[r2SCAN meta-GGA] rhombohedral Dy2Zn17: plasma frequency = 4.43 eV, rms Fermi velocity = 7.58 ×10⁵ m/s, resistivity times mean free path = 19.7 ×10⁻¹⁶ Ω m², lowest plasma frequency = 4.36 eV, highest plasma frequency = 4.58 eV, resistivity times mean free path along best axis = 19.0 ×10⁻¹⁶ Ω m²
[r2SCAN shifted to the HSE06 gap with spin–orbit coupling] KBi(SO4)2 [R32]: onset of direct absorption at 1 per μm = 4.67 eV, theoretical onset above band gap = 0.06 eV, onset of direct absorption at 10 per μm = 4.67 eV, direct absorption at 589 nm = 0.00 per μm, efficiency of an ideal solar cell 0.5 μm thick by direct absorption = 0.0 %